DFT results

r²SCAN predicts that an In atom (bonded to 4 O and 1 H; to 5 O without the defect; 1.83 Å from the defect) at an O vacancy holding one H (charge +1; as H on metal; the missing O was bonded to 3 In and 1 Zn; nearest metals Zn at 1.9 Å, In at 2.0 Å, In at 2.4 Å, In at 2.4 Å and Ga at 3.5 Å) in glassy InGaZnO<sub>4</sub> (remark: not checked against measurements; a learned potential made the glass; without the cell's charged background, about 0.2 eV higher per unit of positive charge; with the core hole its sign may differ) has an In 1s XPS binding energy shift (initial-state approximation) referenced to the mean of all In sites in the defect-free film of 0.60 eV and an initial-state indium 1s core-electron binding energy minus that of the same atom without the defect of 0.47 eV.